rev-vdW-DF2 run on HfMoB4 in Immm finished: density of states within about 0.2 eV of the Fermi level = 0.265 states/eV per atom
N12 run on Cs2Mg2AsSb in P4mm finished: bulk modulus = 14 GPa
PET-MAD-S 1.6 (machine-learned potential) run on Cs4Mg2Zn2As3P in Fmm2 finished: bulk modulus = 24 GPa
PBEsol run on La2Si2O7 in C2/m finished: lowest optical phonon at the zone centre (negative if imaginary) = 49.47 cm⁻¹, mean electronic relative permittivity = 3.412, long-wavelength refractive index (mean over directions) = 1.847 [experimental value: La2Si2O7 (phase not stated): refractive index = 1.762 (at 589 nm, greatest principal value)]
MACE-MPA-0 (machine-learned potential) run on LaPdAl in P-6m2 finished: shear modulus (Hill average) = 15.61 GPa, Young's modulus (Hill average) = 43.29 GPa, elastic constant C11 = 91.37 GPa, elastic constant C12 = 75.37 GPa, elastic constant C13 = 51.94 GPa, elastic constant C33 = 63.67 GPa
WC run on ZrRuRhZn in Pmmm finished: density of states within about 0.2 eV of the Fermi level = 0.581 states/eV per atom, mean Fermi velocity = 3.861 10⁵ m/s
MS-PBEl run on Ni3In in I4/mmm finished: volume = 12.6 Å³/atom
r²SCAN+D3(BJ)-ATM run on Sc2ZnO4 in R3m finished: volume = 12.1 Å³/atom
PBEsol run on RbLi2Bi in Fm-3m finished: lowest optical phonon at the zone centre (negative if imaginary) = 81.07 cm⁻¹
HISS run on Cs2PtCl2Br2 in Pmm2 finished: volume = 40.1 Å³/atom
PET-MAD-S 1.6 (machine-learned potential) run on InAl2PAs2 in I-4m2, -2% uniaxial strain along [110] finished: volume = 23.6 Å³/atom
SevenNet-0 (machine-learned potential) run on NiSn2 in Fm-3m finished: lowest optical phonon at the zone centre (negative if imaginary) = 112.6 cm⁻¹